The V_Si–I complex in CoSi (P213, No. 198) was studied in RPBE on rescaled r²SCAN geometries (remark: not checked against measurements; the small cell strains the interstitial, raising its energy), where its log10 of the vacancy-to-host-atom ratio at which half of the iodine is trapped at 100 °C equals -101.2, its log10 of the vacancy-to-host-atom ratio at which half of the iodine is trapped at 400 °C equals -56.0 and its log10 of the vacancy-to-host-atom ratio at which half of the iodine is trapped at 800 °C equals -35.0.

Within r²SCAN ΔSCF, a Ga atom (with a share of the trapped electrons; neighbours O at 1.89, 1.92 and 1.93 Å; nearest metal Zn at 2.37 Å; 3.08 Å from the defect) at an O vacancy holding one H (charge -1; as H on metal; the missing O was bonded to 2 Ga and 2 Zn; nearest metals Zn at 1.8 Å, Zn at 2.2 Å, Ga at 2.7 Å, Ga at 3.1 Å and Ga at 3.4 Å) in amorphous In-Ga-Zn oxide (In:Ga:Zn = 1:3:6) (remark: not checked against measurements; a learned potential made the glass; it may ionize in a larger cell; metals trap two of the electrons, and in HSE06 such forms are almost never as stable as charge +1; without the cell's charged background, about 0.2 eV higher per unit of positive charge) is found to have a Ga 2p core-level shift (CLS) from the mean Ga binding energy in the pristine film of -0.68 eV.

The S-Sn pair (S(O)–Sn(Si)) in low quartz (O2Si) (charge -1, spin 1/2, about C1 symmetry, nucleus: Sn with 3 O at 1.98 to 2.01 Å and 1 S at 2.49 Å, part of the defect and with the most spin) was studied in HSE06 (remark: the isotropic part lacks core polarization), where its isotropic component of the tin-119 hyperfine tensor equals -12912 MHz and its ¹¹⁹Sn dipolar hyperfine coupling T (A∥ = a_iso + 2T) equals -182 MHz.

Within HISS, Ga on Si's site next to a vacancy of Si in 4H-SiC (P63mc) (on the hexagonal site of Si and the quasi-cubic site of Si, net spin 3 μB at charge -2 and 2 μB at charge -3) (remark: the spin is unsure; the pair isn't bound at some charges) is found to have a generalized coordinate change ΔQ, charge states -2/-3 of 0.75 amu^½ Å and a peak atomic displacement for the -2/-3 charge-state pair of 0.06 Å.

Within a mean-field microkinetic model on RPBE//rev-vdW-DF2 (worse than guessing on published processes), thermal ALD of Ni on Ni(111) from NiCl2, then Al(CH3)3 (doses: 10 Pa for 2 s then 100 Pa for 10 s, with 5 s purges) (remark: this model missed its lab check; growth may be false or begin too cold, as the functionals may put it too far downhill; saturation is unsure, as dense layers rebuild the surface; no growth of Ni, with solid C favoured) is found to have a net Ni GPC at 100 °C of 0.0060 atoms/nm² and a net Ni GPC at 200 °C of 0.017 atoms/nm².

the reaction Rh(C2H4)2(Cp)* → Rh(C2H4)(Cp)* + C2H4* on Rh(211) precovered with 7.9 NH per nm² (1.78 nm² cell) was studied in harmonic transition-state theory on optB88-vdW//rev-vdW-DF2 (remark: the same calculation in rev-vdW-DF2 missed its lab check on clean surfaces' barriers; the layer rearranges into a higher form than its reference, and a lower one may exist; may be too fast, as any rise to the separated fragments isn't counted), where its log10 k_fwd (s⁻¹) at 200 °C equals 0.6, its log10 k_fwd (s⁻¹) at 300 °C equals 2.4 and its log10 k_fwd (s⁻¹) at 400 °C equals 3.6.

the H penetration TS at CoSi2(110) (Co/Si-terminated) (the most weakly bound atom of an adsorbed layer of 9.9 H atoms/nm² (8 per cell), with the others left on the surface, between its most stable site on the surface and that up to 2.15 Å deep) was studied in rev-vdW-DF2 (remark: the saddle leads to a state with another adatom moved), where its H height above the topmost atoms of the clean surface equals -1.50 Å, its shortest H–Co distance equals 1.50 Å, its shortest H–Si distance equals 1.86 Å, its r(H···H) to the closest other H in the layer equals 3.49 Å and its AIM atomic charge q_H equals -0.36 e.

Within HSE06, oxygen vacancy in amorphous indium–hafnium oxide (In:Hf atomic ratio 5:1) (mean over 6 sites with 3 In + 1 Hf around the O site) (remark: a learned potential made the glass; not checked against measurements; the RPA puts such levels lower in energy; leaves out sites that trap nothing; some of its traps are shallow in r2SCAN, and may ionise in a larger cell) is found to have a (+2/0) transition level below the conduction band of -0.57 eV and a depth of the ε(+2/0) transition level below the CBM, after any downhill hop at each charge of -0.80 eV.

Within RPBE//rev-vdW-DF2, the reaction Ru(dmbd)(CO)3* → Ru(CH3C(CH2)C(CH2)CH2)(CO)3* + H* on Al-terminated RuAl(100) precovered with 4.3 C2H5 per nm² (1.61 nm² cell, dmbd: 2,3-dimethylbutadiene) (remark: it binds differently on the clean surface) is found to have a difference in gas-referenced transition-state energy between the covered and clean surfaces (covered − clean) of 2.93 eV.

Within HSE06, an O vacancy with Mg in place of Hf beside it near the interface of amorphous HfO2 on amorphous In2O3 (0.6 Å into the amorphous In2O3 from interface 1) (remark: one site in one model) is found to have a total spin moment in charge state -2 of 0.00 μ_B.

The Al-W pair (Al(Hf)–W(Hf)) in HfO4Zr (Pc, No. 7) (polar orthorhombic phase, Hf and Zr in alternate (001) planes, charge -1, spin 1, about C1 symmetry, nucleus: Zr with 7 O at 2.09 to 2.29 Å, 3.38 Å from the atom with the most spin) was studied in HSE06, where its net spin within the atom's Voronoi cell equals 0.007 electrons, its s-orbital spin population in the atom's PAW sphere equals 0.003 electrons and its d contribution to the site's PAW-sphere spin magnetisation equals 0.005 electrons.

SiH3NMe2 on the bare ZrN(100) surface (coverage 0.73 per nm², intact) was studied in r²SCAN+rVV10, where its deformation energy of the surface equals 0.28 eV, its ΔE_def of the adsorbate equals 2.78 eV, its ΔE_int of the deformed adsorbate and slab equals -5.29 eV and its Ec^nl contribution to E_ads equals -0.50 eV.